Simulation summary

Within r2SCAN+rVV10, (001)-oriented polar orthorhombic ZrO2 (space group Pca2_1) between short-circuited (110)-oriented tungsten electrodes (6 cation planes thick, bcc W strained to fit the film, abrupt single-domain model, polarization counted from cubic fluorite, planes counted from the interface that the polarization points away from) (remark: not checked against measurements) is found to have a plane-resolved DOS at E = EF in cation plane no. 1 of 0.088 per eV per cation, a plane-resolved DOS at E = EF in cation plane no. 2 of 0.0054 per eV per cation, a plane-resolved DOS at E = EF in cation plane no. 3 of 0.00029 per eV per cation, a plane-resolved DOS at E = EF in cation plane no. 4 of 0.00058 per eV per cation, a plane-resolved DOS at E = EF in cation plane no. 5 of 0.0079 per eV per cation and a plane-resolved DOS at E = EF in cation plane no. 6 of 0.19 per eV per cation.